Calculated properties

| crystal | system | method | smallest interatomic distance between non-bonded adsorbate H and surface Si atoms [Å] | largest Si-H bond length change, adsorbed minus free molecule [Å] |
|---|---|---|---|---|
| SiH3(NMe2) adsorbed on α-quartz SiO2(0001) with 9.7 F per nm² | coverage 0.70 per nm², intact | r2SCAN+rVV10 | 3.10 | 0.015 |